Calculated properties

Q: What does r2SCAN give for rhombohedral PbSc3Te6 [R-3, rhombohedral]?
A: The magnetic moment is 0.00 Bohr magnetons per atom.

Q: What does r2SCAN+U give for monoclinic NaCuMgTiO4 [P21/m, monoclinic]?
A: The magnetic moment is 0.00 Bohr magnetons per atom.

Task: estimate the r2SCAN+rVV10 result for CdAlSbSe [R3m].
Answer: magnetic moment 0.00 Bohr magnetons per atom

Q: What does PBEsol give for rhombohedral CuSbTeSe [R3m, rhombohedral]?
A: The magnetic moment is 0.00 Bohr magnetons per atom.

Q: What does r2SCAN give for hexagonal Sc3AlN2 [P63/mmc, hexagonal]?
A: The magnetic moment is 0.00 Bohr magnetons per atom.

Q: What does r2SCAN+rVV10 give for Cu3In [Pm-3m]?
A: The magnetic moment is 0.00 Bohr magnetons per atom.

Task: estimate the r2SCAN result for MgPd2Sn [Fm-3m].
Answer: magnetic moment 0.00 Bohr magnetons per atom

Task: estimate the r2SCAN result for rhombohedral Y6ZrN7 [R-3, rhombohedral].
Answer: magnetic moment 0.00 Bohr magnetons per atom

Task: estimate the r2SCAN result for rhombohedral Sc3Rh4Al [R-3m, rhombohedral].
Answer: magnetic moment 0.00 Bohr magnetons per atom

Task: estimate the r2SCAN+U result for tetragonal Mg4MnO5 [I4/m, tetragonal].
Answer: magnetic moment 0.00 Bohr magnetons per atom

Q: What does r2SCAN give for tetragonal La3TiN4F [I4/mcm, tetragonal]?
A: The magnetic moment is 0.00 Bohr magnetons per atom.

Q: What does r2SCAN+rVV10 give for tetragonal Tl4CaTe3 [I4/mcm, tetragonal]?
A: The magnetic moment is 0.00 Bohr magnetons per atom.

Q: What does r2SCAN+rVV10 give for trigonal LiBa6ScTe4S6 [P-3, trigonal]?
A: The magnetic moment is 0.00 Bohr magnetons per atom.

Task: estimate the r2SCAN+rVV10 result for tetragonal HgCdS2 [I-42d, tetragonal].
Answer: magnetic moment 0.00 Bohr magnetons per atom

Task: estimate the PBEsol result for Rb20Ge5O4 [I222].
Answer: magnetic moment 0.00 Bohr magnetons per atom

Task: estimate the r2SCAN+U result for trigonal NdCrTeO6 [P-31c, trigonal] (remark: 4f moments left out).
Answer: magnetic moment 0.00 Bohr magnetons per atom

Task: estimate the r2SCAN result for orthorhombic Ti6PtPb [Pmna, orthorhombic] (remark: the magnetic order is undecided).
Answer: magnetic moment 0.00 Bohr magnetons per atom

Q: What does r2SCAN+rVV10 give for Ge4Se3S [P-1]?
A: The magnetic moment is 0.00 Bohr magnetons per atom.

Task: estimate the r2SCAN result for rhombohedral Ca7Si16O39 [R-3, rhombohedral].
Answer: magnetic moment 0.00 Bohr magnetons per atom

Q: What does r2SCAN+rVV10 give for LuSbPo3 [Pnma]?
A: The magnetic moment is 0.00 Bohr magnetons per atom.

Q: What does HSE06+D3 give for ottemannite Sn2S3?
A: The magnetic moment is 0.00 Bohr magnetons per atom.

Task: estimate the r2SCAN result for monoclinic Ca3Al2Sb4 [C2/c, monoclinic].
Answer: magnetic moment 0.00 Bohr magnetons per atom

Task: estimate the r2SCAN+rVV10 result for monoclinic Tl2Sn2TeS4 [C2/c, monoclinic].
Answer: magnetic moment 0.00 Bohr magnetons per atom

Task: estimate the r2SCAN result for rhombohedral HfTi2Nb4Mo [R3m, rhombohedral] (remark: the magnetic order is undecided).
Answer: magnetic moment 0.00 Bohr magnetons per atom